With PBE0-D3(BJ)//ωB97X-D3(BJ), we obtain for the gas-phase reaction H2O + SiH(OSiH3)3 → H2 + Si(OH)(OSiH3)3 (second reactant: a molecular model of a hydride; surface modeled: silica) (remark: not checked against measurements) a ΔH_r(T = 298 K) of -99.7 kJ mol⁻¹. Calculations on the gas-phase reaction Al(Me-amd)(CH3)2 → Al(Me-amd)(CH3) + CH3 (Me-amd: N,N'-dimethylacetamidinate) with PBE0-D3(BJ) (remark: not checked against measurements) yield a ΔH_r(T = 298 K) of 342.9 kJ mol⁻¹ and a ΔS at 298 K and 1 bar of 160 J/(mol K). With PBE0-D3(BJ)//ωB97X-D3(BJ), we obtain for the protonolysis reaction MoCl4 + CH3CH(CH3)OH → Mo(CH3CH(CH3)O)Cl3 + HCl in the gas phase (remark: the same calculation in ωB97M-V missed its lab check on transition metals' reaction enthalpies) a ΔH_r(T = 298 K) of 6.6 kJ mol⁻¹. Calculations on the gas-phase reaction AlH2(MeCp) → AlH(MeCp) + H with PBE0-D3(BJ) (remark: not checked against measurements) yield a ΔH_r(T = 298 K) of 317.0 kJ mol⁻¹ and a ΔS at 298 K and 1 bar of 117 J/(mol K). Calculations on the gas-phase reaction ReF6 + NH3 → ReF5(NH2) + HF with ωB97M-V//PBE0-D3(BJ) (remark: not checked against measurements; spin-orbit coupling is treated only roughly) yield a 298 K reaction enthalpy of -17.9 kJ mol⁻¹, a Gibbs free energy change of the reaction at 298 K and 1 bar of -17 kJ mol⁻¹, a Gibbs free energy change of the reaction at 500 K and 1 bar of -16 kJ mol⁻¹ and a Gibbs free energy change of the reaction at 700 K and 1 bar of -16 kJ mol⁻¹.